First-principles data

Formula & Symmetry & Case & observed & Theory & Remark & Result \\
\hline
Ag3Al5 & P4/mmm & +3% biaxial strain in the (001) plane & - & PET-OMAD-S (machine-learned potential) & - & energy relative to the unstrained cell 13.73 meV/atom; mean in-plane stress, positive in tension 4.091 GPa \\
barium strontium titanium oxide (Ba2SrTi3O9) & Cm, monoclinic & - & - & HSE03 & - & calculated smallest direct gap 3.599 eV \\
Pb2SeTe & P4mm & +0.5% uniaxial strain along [001] & - & MACE-MPA-0 (machine-learned potential) & - & volume 33.5 Å³ per atom \\
PtNiCu2Al4 intermetallic & Pmmm, orthorhombic & - & - & PBE & - & density of states within about 0.2 eV of the Fermi level 0.239 states/eV per atom; shear modulus (Hill average) 64.17 GPa; Young's modulus (Hill average) 169.0 GPa \\
Pb4CdSe3Te2 & Cm & - & - & HSE06 & - & calculated band gap 1.05 eV \\
cadmium hafnium tin oxide (Cd4HfSnO8) & P2/m, monoclinic & - & - & r2SCAN & - & volume 12.9 Å³ per atom \\
LiBa3Ru2O9 & P63/mmc & - & - & PBE & not the ground state; doubtful & net magnetic moment 0.33 μB per atom \\
wurtzite CuI & - & - & - & AM05 & - & lowest optical phonon at the zone centre (negative if imaginary) 36.64 cm⁻¹ \\
auricupride (Cu3Au) & - & at the lattice parameters of PdCu3 & unstrained Cu3Au (ordered L1_2, Pm-3m): Debye temperature 285 K (calorimetric) & PBE & - & Poisson's ratio (Hill average) 0.357; longitudinal speed of sound in a polycrystal 4.532 km/s; transverse speed of sound in a polycrystal 2.139 km/s; elastic Debye temperature 305.6 K \\
Fe2GeS2Se & Pc, monoclinic & -2.4% strain along [001], no Poisson relaxation & - & PBEsol & doubtful & hole mass (harmonic mean over directions) 0.571 m_e \\
rhenium molybdenum tungsten sulfide (ReMoWS9) & P3m1, trigonal & - & - & PBE & doubtful & density of states within about 0.4 eV of the Fermi level 0.542 states/eV per atom \\
Mg2SiSe6S & - & 2D sheet, biaxial in-plane strain ε = +0.75% & - & PBE & doubtful: the cells may differ in a second way, such as a distortion that only some of them made, so their differences needn't come from the stated change & ionization potential 6.00 eV \\